Task: estimate the r2SCAN result for C on Al's site in wurtzite AlN (space group P63mc) (net spin 1 μB at charge +2 and 0 μB at charge +1) (remark: one charge would lose its carrier to a band; such energies were too low in their lab check).
Answer: vertical emission energy if radiative (electron capture at charge +2) 3.76 eV and vertical photoionization energy (hole release from charge +2) 1.14 eV